Computed values

SCAN predicts that A15 Cr₃Ir (remark: doubtful: the average over energy may be far from the value at the Fermi level itself, and can even change the other way) has a density of states within about 0.2 eV of the Fermi energy of 1.236 states/eV per atom.

optB86b-vdW gives A15 V₃Ir ((110) in-plane biaxial strain of +2.4%) (remark: doubtful) a density of states within about 0.2 eV of the Fermi energy of 0.769 states/eV per atom.

DFT-PBEsol gives La₄IrRh₃Au₂ [Cm, No. 8] (uniaxially strained by +1.5% along [100]) a density of states within about 0.2 eV of the Fermi energy of 0.662 states/eV per atom, a strain energy of 1.160 meV/atom and a σ (uniaxial, tension positive) of 0.976 GPa.

MN15-L gives Mg₃HgAu₂ [P4/mmm, No. 123] a density of states within about 0.2 eV of the Fermi energy of 0.278 states/eV per atom.

DFT-r2SCAN gives Au₄In₃Sb₃ [P3m1, No. 156] (biaxially strained by +2% in the (0001) plane, cell otherwise fixed) a density of states within about 0.2 eV of the Fermi energy of 0.365 states/eV per atom, a strain energy of 9.297 meV/atom and a mean in-plane stress σ∥ (positive = tensile) of 2.967 GPa.

rev-vdW-DF2+U+SOC gives NpCo2Ge2 [I4/mmm] a density of states within about 0.2 eV of the Fermi energy of 2.518 states/eV per atom and a largest local spin magnetic moment μ_spin of 0.022 Bohr magnetons.

TASK gives Ru4Pd4Ni [I4/mmm] (+3% uniaxial strain along [001]) a density of states within about 0.2 eV of the Fermi energy of 1.415 states/eV per atom.

DFT-r2SCAN gives SrPdIn [P6̄2m, No. 189] (remark: doubtful) a density of states within about 0.2 eV of the Fermi energy of 0.510 states/eV per atom.